DFT results

Compound; System; Functional; Remark; Result
an As vacancy with added H near the interface of pseudomorphic In0.5Ga0.5As on InP(001); 0.8 Å into the In0.5Ga0.5As from interface 1; HSE06; "one site in one model; one charge is only metastable; this method missed its lab check"; "transition level above valence band of In0.5Ga0.5As (+1/0) -0.15 eV; transition level above valence band of In0.5Ga0.5As (0/-1) 0.84 eV; transition level above valence band of In0.5Ga0.5As (-1/-2) 1.03 eV"
an O vacancy with 2 N in place of 2 O beside it near the interface of Al2O3 on As-terminated In0.5Ga0.5As(001); 1.0 Å into the amorphous Al2O3 from interface 1, the upper As-terminated (001) face of In0.5Ga0.5As against Al2O3; r2SCAN; "one site in one model; a metastable level in HSE06; the glass itself may hold the carrier; includes a wider rearrangement of the stack; the same calculation in HSE06 missed its lab check"; transition level above valence band of In0.5Ga0.5As (-1/-2) 0.06 eV